InGa$_{5}$TeSe$_{5}$, neutral Se vacancy (site 1 of 5) in a sheet, supercell of 36 atoms
functional: PBEsol
remark: doubtful
conduction band minimum below the vacuum level: 4.62 eV

Mg$_{2}$SeTe (11$\bar{2}$0) surface (#166), 10.0 Å thick film
functional: PBEsol
conduction band minimum below the vacuum level: 4.25 eV

LaAlWO$_{6}$ (11$\bar{2}$0) surface (#149), 7.6 Å thick film
functional: HSE06
conduction band minimum below the vacuum level: 3.33 eV

BeCuGaSe$_{3}$ (010) surface (#8), 3.8 Å thick film
functional: TASK
conduction band minimum below the vacuum level: 2.78 eV

Al$_{3}$B$_{2}$As$_{5}$ (100) surface (#44), 7.4 Å thick film
functional: HSE06
conduction band minimum below the vacuum level: 4.54 eV

Ga$_{4}$AlP$_{5}$ (11$\bar{2}$0) surface (#160), 3.8 Å thick film
functional: HSEsol
conduction band minimum below the vacuum level: 3.54 eV

TlInF3 (C2/m), (010) surface, 8.7 Å film
functional: LDA
conduction band minimum below the vacuum level: 3.77 eV

AuAlS$_{2}$ (010) surface (#13), 7.1 Å thick film
functional: HSE03
conduction band minimum below the vacuum level: 3.42 eV

In$_{2}$NAs (110) surface (#26), 6.7 Å thick film
functional: r2SCAN+SOC
conduction band minimum below the vacuum level: 4.26 eV

Zr4SnSe10 (C2/m), sheet, 1 layer
functional: BEEF-vdW
conduction band minimum below the vacuum level: 5.55 eV

Ba$_{2}$ThAg$_{2}$Se$_{5}$ (100) surface (#12), 6.3 Å thick film
functional: vdW-DF2
conduction band minimum below the vacuum level: 3.49 eV

UO$_{3}$ (100) surface (#19), 5.2 Å thick film
functional: r2SCAN+rVV10
conduction band minimum below the vacuum level: 5.71 eV